Calculated properties

tungsten digermanide (WGe2) in I4/mmm, #139, (0 0 1) surface, t_film = 12.3 Å
functional: PBE
surface energy σ: 1.5 J m⁻²

hafnium dioxide (HfO2) in Pca2_1, #29, (1 0 0) surface, t_film = 10.4 Å
functional: MACE-MPA-0+D3(BJ) (machine-learned potential)
surface energy σ: 1.5 J m⁻²

thorite (thorium orthosilicate), (1 1 0) surface, t_film = 5.0 Å
functional: MACE-MPA-0 (machine-learned potential)
surface energy σ: 1.1 J m⁻²

ScCd3 in P6_3/mmc, #194, (0001) surface, t_film = 9.6 Å
functional: r²SCAN
surface energy σ: 0.9 J m⁻²